At the r²SCAN level, LuFeSi [#62] shows a volume per atom of 16.7 Å³/atom.
At the r²SCAN level, a (111)-oriented surface of Nowotny–Juza LiMgAs (remark: may be polar) shows a surface energy γ of 0.73 J/m².
According to r2SCANh, CaHf2TaO6 [#71] has a calculated bandgap energy of 1.89 eV.
At the r2SCAN+U level, Fe3Rh7O15 [#193] shows an elastic shear modulus of 76 GPa and a modulus of elasticity of 199 GPa.
At the HSE06+D3 level, ZnSn2Sb2 [I41/amd] shows a volume per atom of 30.9 Å³/atom.
According to r²SCAN, YScHfO5 [I4/mmm] has a magnetic moment per atom of 0.00 μ_B/atom.
At the r²SCAN level, Mg2MnH7 [P42nm] shows a ρ of 2.52 g/cm³, a formation energy with respect to competing phases of -5 meV per atom and a cohesive energy per atom of 2.52 eV per atom.
According to r2SCAN+U, BeMn8SiB10O24Te2 [#81] has a magnetic moment per atom of 0.00 μ_B/atom.
According to r2SCAN+rVV10, GaNbSbO5 [P-1] has a magnetic moment per atom of 0.00 μ_B/atom.
At the r²SCAN level, LiLaY2TiO7 [P21] shows an E_form of -3.49 eV per atom.
At the HSE06 level, ThVO4 [#88] shows an E_form of -3.28 eV per atom.
According to r2SCAN+rVV10, Ga3P4 [P3] has a magnetic moment per atom of 0.00 μ_B/atom.
According to PBEsol, Lu2Ta5V3Fe20 [#119] has a calculated bandgap energy of 0.00 eV.
According to r²SCAN, Ho3Co11B4 [#191] has an E_form of -0.31 eV per atom.
According to r2SCANh, Na2Ba2Ag2Pb3Bi2Te7 [P3m1] has a ρ of 6.39 g/cm³ and a formation energy with respect to competing phases of 92 meV per atom.
At the r²SCAN level, the (010) surface of FeBeSi [Fdd2] (no spin) shows a WF of 4.64 eV.